indium gallium aluminum nitride (InGaAlN3) in Cm ([100] axis strained uniaxially by -2.4%) was studied in PBE, where its calculated lowest direct band-gap energy E_dir equals 1.371 eV.
LaYO3 in Cm was studied in PBE, where its calculated lowest direct band-gap energy E_dir equals 3.704 eV.
Within HSE06@PBE, Pb2Hg2S3Se in P3m1 (at 1.5 GPa) (remark: doubtful: the step to a band edge, which was taken from another method's bands, may not hold here) is found to have a calculated lowest direct band-gap energy E_dir of 1.075 eV.
Within GW (G₀W₀@PBE), TiAsCl in P3m1 is found to have a calculated lowest direct band-gap energy E_dir of 1.291 eV.
hafnium zirconium tin oxide (HfZrSn2O8) in Pm was studied in HSEsol, where its calculated lowest direct band-gap energy E_dir equals 4.358 eV.
Within PBE, GeSi5 in I-4m2 (-1.5% biaxial strain parallel to (001)) is found to have a calculated lowest direct band-gap energy E_dir of 0.679 eV.
BTO (BaTiO3) in Amm2 was studied in HSE06, where its calculated lowest direct band-gap energy E_dir equals 4.406 eV. Measurements on BaTiO3 (tetragonal, P4mm) find a smallest direct gap of 3.05 eV (single crystal, 298 K, from k^2 extrapolation, optical absorption edge).
InGa3SeS3 in P3m1 was studied in PBE+D3(BJ), where its calculated lowest direct band-gap energy E_dir equals 1.111 eV.